DFT results

Crystal, Case, Method, Remark, Desorption energy of the etching product [eV]
(100) facet of HfF₄, "reaction Hf(N2H4)2* + 4 F* → Hf vacancy + HfF4(N2H4)2(g) at a top Hf atom (originally bonded to 6 F), surface area of 1.52 nm² per cell", r2SCAN+rVV10, not checked against measurements, 4.82
m-ZrO₂(1̄11) fluorinated to 18.0 F per nm², "reaction Zr(N2H4)2* + 4 F* → Zr vacancy + ZrF4(N2H4)2(g) at a top Zr atom (originally bonded to 6 F; already out on the surface, 6.4 Å from its lattice site), surface: rebuilt, cell area: 1.33 nm²", ωB97M-V//r2SCAN+rVV10, "not checked against measurements; includes a rearrangement of the surface; the surface has many rebuilt forms, and lower ones may exist; the surface is metastable, as it has a lower form", 3.80